Simulation summary

| compound | symmetry | case | functional | remark | result |
|---|---|---|---|---|---|
| Au1 Hg1 Ni10 | #12 | [010]–[100] shear strain: +6.75% | HSE12s | doubtful: the cells may be in different spin or electronic states, so their differences needn't come from the stated change | density of states within about 0.4 eV of the Fermi energy 0.217 states/eV per atom; spin polarization near EF -3.42 %; highest spin moment of any atom 1.027 μB |
| L12 Cu₃Al | #221 | - | PBEsol | - | density of states within about 0.4 eV of the Fermi energy 0.304 states/eV per atom |
| Cr9 W4 | #166 | (0001) in-plane biaxial strain of -2.4%, no out-of-plane cell relaxation | r²SCAN+rVV10 | - | density of states within about 0.4 eV of the Fermi energy 0.981 states/eV per atom; energy relative to the unstrained structure 34.14 meV/atom; average in-plane stress (σxx + σyy)/2 (tensile > 0) -18.83 GPa |
| Nb3 Se8 Zr1 | #166 | -1.2% isotropic strain within the (0001) plane | rev-vdW-DF2 | - | density of states within about 0.4 eV of the Fermi energy 0.520 states/eV per atom; energy relative to the unstrained structure 3.127 meV/atom; average in-plane stress (σxx + σyy)/2 (tensile > 0) -1.758 GPa |
| C₁₂H₈Br₂AuN₄ | #2 | - | MS-B86bl | doubtful: a missing or small moment may come from starting with too little spin, or none | density of states within about 0.4 eV of the Fermi energy 0.104 states/eV per atom |
| Co3 Pu1 | #166 | +1.5% isotropic strain within the (0001) plane | PBEsol+SOC | doubtful | density of states within about 0.4 eV of the Fermi energy 1.986 states/eV per atom; highest spin moment of any atom 4.554 μB; largest orbital moment magnitude on any atom 2.109 μB |
| Nb1 Pt1 | #62 | - | HISS | - | density of states within about 0.4 eV of the Fermi energy 0.443 states/eV per atom |
| Co6Al5Si | Cmmm | - | TM | - | density of states within about 0.4 eV of the Fermi energy 0.430 states/eV per atom; spin polarization near EF 48.93 %; highest spin moment of any atom 0.341 μB |
| CrMoP2 | P-6m2 | P-6m2 order with 6% unlike pairs | OFR2 | - | density of states within about 0.4 eV of the Fermi energy 0.532 states/eV per atom |
| F6 Hg1 Pb1 | #147 | - | PBEsol | - | density of states within about 0.4 eV of the Fermi energy 0.146 states/eV per atom |
| In3 S4 | #227 | +1% axial strain along [001] at fixed cross-section | BLYP | - | density of states within about 0.4 eV of the Fermi energy 0.339 states/eV per atom |
| Al5 As3 N7 P1 | #156 | lattice parameters set to In₃Al₅N₇P values | BEEF-vdW | - | density of states within about 0.4 eV of the Fermi energy 0.144 states/eV per atom |
| Fe1 O6 Os1 Sr1 | #162 | - | PBEsol | not the ground state; doubtful | density of states within about 0.4 eV of the Fermi energy 0.452 states/eV per atom |
| β-NbPt₃ | - | 10 GPa | HSE06 | - | density of states within about 0.4 eV of the Fermi energy 0.308 states/eV per atom |
| Ca3Cu2O4Cl2 | I4/mmm | -2% biaxial strain in the (100) plane | r2SCAN | - | density of states within about 0.4 eV of the Fermi energy 0.142 states/eV per atom; energy relative to the unstrained structure 5.592 meV/atom; average in-plane stress (σxx + σyy)/2 (tensile > 0) -3.026 GPa |
| Ga1 Ir1 Mn1 Ru1 | #160 | - | PBEsol | - | density of states within about 0.4 eV of the Fermi energy 0.592 states/eV per atom; highest spin moment of any atom 3.051 μB |